zinc oxide (ZnO) (#62), (001) face, 10.4 Å slab by r2SCAN+D3(BJ) => γ_surf 0.82 J/m^2